| formula | space group | system | theory | result |
|---|---|---|---|---|
| BaSn(BO3)2 | R-3 | (10-14) surface | DFT (r2SCAN) | ionisation energy 6.01 eV |
| TlSbO2 | Pbcm | - | DFT (r2SCAN) | V/N 21.1 A^3/atom |
| Zr2Nb2MoN6 | Amm2 | no spin | DFT (r2SCAN) | formation energy from the elements -1.41 eV atom⁻¹ |
| Rh2WO6 | P-31m | - | DFT (r2SCAN) | bulk modulus B0 272 GPa |